First-principles data

Crystal & Case & Theory & Remark & Result \\
\hline
gaseous SiMe(NMe2)2 & name: bis(dimethylamido)(methyl)silicon & binary-encounter-Bethe (BEB) theory on Hartree-Fock orbitals with an ωB97M-V threshold & this method missed its lab check & peak value of the total electron ionisation cross-section Q$_{ion}$ 21.7 Å² \\
gaseous Se(OiPr)2 & name: diisopropoxoselenium & binary-encounter-Bethe (BEB) theory on G0W0 levels//ωB97X-D3(BJ) & this method missed its lab check & peak value of the total electron ionisation cross-section Q$_{ion}$ 25.2 Å² \\
gaseous ZnEt(CF3) & name: ethyl(trifluoromethyl)zinc & binary-encounter-Bethe (BEB) theory on G0W0 levels//ωB97X-D3(BJ) & this method missed its lab check & peak value of the total electron ionisation cross-section Q$_{ion}$ 13.8 Å² \\
gaseous TeHCl & name: chlorohydridotellurium & binary-encounter-Bethe (BEB) theory on Hartree-Fock orbitals with an ωB97M-V threshold & this method missed its lab check & peak value of the total electron ionisation cross-section Q$_{ion}$ 8.67 Å² \\
gaseous BF2(OH2) & name: aquadifluoroboron & binary-encounter-Bethe (BEB) theory on G0W0 levels//ωB97X-D3(BJ) & this method missed its lab check & peak value of the total electron ionisation cross-section Q$_{ion}$ 6.65 Å² \\
gaseous AlH(SMe) & name: hydrido(methanethiolato)aluminium & binary-encounter-Bethe (BEB) theory on Hartree-Fock orbitals with an ωB97M-V threshold & this method missed its lab check & peak value of the total electron ionisation cross-section Q$_{ion}$ 10.7 Å² \\
gaseous Hf(OMe)4(SMe2) & name: (dimethyl sulfide)tetramethoxohafnium & binary-encounter-Bethe (BEB) theory on Hartree-Fock orbitals with an ωB97M-V threshold & not checked against measurements & peak value of the total electron ionisation cross-section Q$_{ion}$ 30.2 Å²; electron energy at the peak of the ionisation cross section 81 eV \\
gaseous NbOBr3 & name: tribromooxoniobium & binary-encounter-Bethe (BEB) theory on G0W0 levels//ωB97X-D3(BJ) & not checked against measurements & peak value of the total electron ionisation cross-section Q$_{ion}$ 17.8 Å²; electron energy at the peak of the ionisation cross section 68 eV \\
gaseous BaMe & name: methylbarium & binary-encounter-Bethe (BEB) theory on G0W0 levels//ωB97X-D3(BJ) & this method missed its lab check; too low, as an outer core shell is left out & peak value of the total electron ionisation cross-section Q$_{ion}$ 11.3 Å² \\
gaseous HfHF3 & name: trifluorohydridohafnium & binary-encounter-Bethe (BEB) theory on G0W0 levels//ωB97X-D3(BJ) & not checked against measurements & peak value of the total electron ionisation cross-section Q$_{ion}$ 7.66 Å²; electron energy at the peak of the ionisation cross section 104 eV \\
gaseous IrCp(py) & name: (cyclopentadienyl)(pyridine)iridium & binary-encounter-Bethe (BEB) theory on G0W0 levels//ωB97X-D3(BJ) & not checked against measurements & peak value of the total electron ionisation cross-section Q$_{ion}$ 34.0 Å²; electron energy at the peak of the ionisation cross section 71 eV \\
gaseous HfCl3(NEt2) & name: trichloro(diethylamido)hafnium & binary-encounter-Bethe (BEB) theory on G0W0 levels//ωB97X-D3(BJ) & not checked against measurements & peak value of the total electron ionisation cross-section Q$_{ion}$ 28.0 Å²; electron energy at the peak of the ionisation cross section 72 eV \\
gaseous Zr(OH) & name: hydroxozirconium & binary-encounter-Bethe (BEB) theory on G0W0 levels//ωB97X-D3(BJ) & not checked against measurements & peak value of the total electron ionisation cross-section Q$_{ion}$ 9.22 Å²; electron energy at the peak of the ionisation cross section 52 eV \\
gaseous GaFCl & name: chlorofluorogallium & binary-encounter-Bethe (BEB) theory on G0W0 levels//ωB97X-D3(BJ) & this method missed its lab check & peak value of the total electron ionisation cross-section Q$_{ion}$ 7.33 Å² \\
gaseous RhOI2 & name: diiodooxorhodium & binary-encounter-Bethe (BEB) theory on G0W0 levels//ωB97X-D3(BJ) & not checked against measurements & peak value of the total electron ionisation cross-section Q$_{ion}$ 17.2 Å²; electron energy at the peak of the ionisation cross section 66 eV \\
gaseous OsCp2 & name: bis(cyclopentadienyl)osmium & binary-encounter-Bethe (BEB) theory on G0W0 levels//ωB97X-D3(BJ) & not checked against measurements & peak value of the total electron ionisation cross-section Q$_{ion}$ 33.3 Å²; electron energy at the peak of the ionisation cross section 68 eV \\
gaseous AlF(OH) & name: fluoro(hydroxo)aluminium & binary-encounter-Bethe (BEB) theory on Hartree-Fock orbitals with an ωB97M-V threshold & this method missed its lab check & peak value of the total electron ionisation cross-section Q$_{ion}$ 5.28 Å² \\
gaseous Ta(SiMe3)F4 & name: tetrafluoro(trimethylsilyl)tantalum & binary-encounter-Bethe (BEB) theory on G0W0 levels//ωB97X-D3(BJ) & not checked against measurements & peak value of the total electron ionisation cross-section Q$_{ion}$ 21.1 Å²; electron energy at the peak of the ionisation cross section 86 eV \\
gaseous SiH3(iPr-amd) & name: (N,N'-diisopropylacetamidinato)silane & binary-encounter-Bethe (BEB) theory on G0W0 levels//ωB97X-D3(BJ) & this method missed its lab check & peak value of the total electron ionisation cross-section Q$_{ion}$ 31.7 Å² \\
gaseous GaMeI2 & name: diiodo(methyl)gallium & binary-encounter-Bethe (BEB) theory on G0W0 levels//ωB97X-D3(BJ) & this method missed its lab check & peak value of the total electron ionisation cross-section Q$_{ion}$ 17.1 Å² \\
gaseous Mg(SMe)2 & name: bis(methanethiolato)magnesium & binary-encounter-Bethe (BEB) theory on Hartree-Fock orbitals with an ωB97M-V threshold & this method missed its lab check & peak value of the total electron ionisation cross-section Q$_{ion}$ 16.8 Å² \\
gaseous AsFCl2 & name: dichlorofluoroarsine & binary-encounter-Bethe (BEB) theory on G0W0 levels//ωB97X-D3(BJ) & this method missed its lab check & peak value of the total electron ionisation cross-section Q$_{ion}$ 10.9 Å² \\
gaseous GeMe3(OSiMe3) & name: trimethyl(trimethylsiloxy)germane & binary-encounter-Bethe (BEB) theory on Hartree-Fock orbitals with an ωB97M-V threshold & this method missed its lab check & peak value of the total electron ionisation cross-section Q$_{ion}$ 24.8 Å² \\
gaseous Ru(NMe2)3 & name: tris(dimethylamido)ruthenium & binary-encounter-Bethe (BEB) theory on G0W0 levels//ωB97X-D3(BJ) & not checked against measurements & peak value of the total electron ionisation cross-section Q$_{ion}$ 35.0 Å²; electron energy at the peak of the ionisation cross section 72 eV \\
gaseous Mo(PhEt)2 & name: bis(ethylbenzene)molybdenum & binary-encounter-Bethe (BEB) theory on G0W0 levels//ωB97X-D3(BJ) & not checked against measurements & peak value of the total electron ionisation cross-section Q$_{ion}$ 51.7 Å²; electron energy at the peak of the ionisation cross section 67 eV \\
gaseous RuO2I & name: iododioxoruthenium & binary-encounter-Bethe (BEB) theory on G0W0 levels//ωB97X-D3(BJ) & not checked against measurements & peak value of the total electron ionisation cross-section Q$_{ion}$ 12.7 Å²; electron energy at the peak of the ionisation cross section 76 eV \\
gaseous Sc(MeCp)3 & name: tris(methylcyclopentadienyl)scandium & binary-encounter-Bethe (BEB) theory on G0W0 levels//ωB97X-D3(BJ) & not checked against measurements & peak value of the total electron ionisation cross-section Q$_{ion}$ 50.7 Å²; electron energy at the peak of the ionisation cross section 70 eV \\
gaseous AlCl(NMe2) & name: chloro(dimethylamido)aluminium & binary-encounter-Bethe (BEB) theory on Hartree-Fock orbitals with an ωB97M-V threshold & this method missed its lab check & peak value of the total electron ionisation cross-section Q$_{ion}$ 13.7 Å² \\
gaseous PH2(tBu) & name: (tert-butyl)phosphine & binary-encounter-Bethe (BEB) theory on G0W0 levels//ωB97X-D3(BJ) & this method missed its lab check & peak value of the total electron ionisation cross-section Q$_{ion}$ 16.4 Å² \\
gaseous GaMe(OiPr) & name: isopropoxo(methyl)gallium & binary-encounter-Bethe (BEB) theory on Hartree-Fock orbitals with an ωB97M-V threshold & this method missed its lab check & peak value of the total electron ionisation cross-section Q$_{ion}$ 15.4 Å² \\
gaseous YH(NEtMe)2 & name: bis(ethylmethylamido)hydridoyttrium & binary-encounter-Bethe (BEB) theory on Hartree-Fock orbitals with an ωB97M-V threshold & not checked against measurements & peak value of the total electron ionisation cross-section Q$_{ion}$ 25.8 Å²; electron energy at the peak of the ionisation cross section 74 eV \\
gaseous SbMe2(NHtBu) & name: (tert-butylamido)dimethylantimony & binary-encounter-Bethe (BEB) theory on G0W0 levels//ωB97X-D3(BJ) & this method missed its lab check & peak value of the total electron ionisation cross-section Q$_{ion}$ 26.0 Å² \\